First-principles data

Task: estimate the PBEsol result for the band of the bend of OH bonded to Hf (mixed with the torsion of OH bonded to Si; one mode per cell) at the reacting site after the step O-HfCl2(OH)* + H2O → O-HfCl(OH)2* + HCl (earlier: HfCl4 binds at O-H and loses Cl as HCl, then H2O replaces the grafted group's Cl with OH, releasing HCl) on α-cristobalite SiO2(101) with 4.9 single silanols per nm² (1.6 nm² cell) (remark: such values missed their lab check in r2SCAN+rVV10; the product may have lower forms; less sure, as it couples to atoms that were held).
Answer: harmonic vibrational frequency 647 cm⁻¹

Task: estimate the PBEsol result for the band of the symmetric stretch of H bonded to two B (the higher in wavenumber of 2 such; one mode per cell) at the reacting site after the step Si-H* + B2H6 → Si-B2H5* + H2 on H–Si(100)(2×1) with one Si–H bond per dimer atom (cell area 1.2 nm²) (remark: the product may have lower forms).
Answer: harmonic vibrational frequency 2128 cm⁻¹

Task: estimate the PBEsol result for the band of the symmetric Si-C stretch of CH3 bonded to Si (one mode per cell) at the reacting site before the step O-SiMe3* + AlMe3 → O-AlMe2* + SiMe4 (earlier: SiMe3(NMe2) binds at O-H and loses NMe2 as HNMe2) on hydroxylated α-Al2O3(0001) (15.3 bridging OH/nm²) (cell area 1.4 nm²) (remark: such values missed their lab check in r2SCAN+rVV10).
Answer: harmonic vibrational frequency 622 cm⁻¹

Task: estimate the r2SCAN+rVV10 result for the band of the antisymmetric N-H stretch of NH2 bonded to two Hf (one mode per cell) at the reacting site before the step N-H* + SiMe3(NMe2) → N-SiMe3* + HNMe2 on aminated m-HfO2(001) carrying 3.8 μ2-NH2 and 3.8 μ2-OH per nm² (cell area 1.1 nm²) (remark: such values missed their lab check in r2SCAN+rVV10).
Answer: harmonic vibrational frequency 3556 cm⁻¹, 0→1 transition wavenumber (Morse oscillator estimate) 3399 cm⁻¹ and harmonic frequency ω of the deuterated analog (D for H) 2617 cm⁻¹

Q: What does PBEsol at r2SCAN's lattice give for a hafnium-for-aluminum substitution complexed with a nitrogen self-interstitial in wurtzite aluminium nitride (charge 0, Cs symmetry, local vibrational mode: the only one)?
A: The harmonic frequency is 1098 cm⁻¹.

Task: estimate the r²SCAN result for N on Ge's site next to interstitial O in diamond-cubic Ge (Fd-3m) (at the measured lattice, charge -1, C1 symmetry, local vibrational mode: the 4th highest of 4).
Answer: harmonic frequency 431 cm⁻¹ and ¹⁸O-labelled mode wavenumber in the harmonic approximation (label replacing the ¹⁶O of the defect) 418 cm⁻¹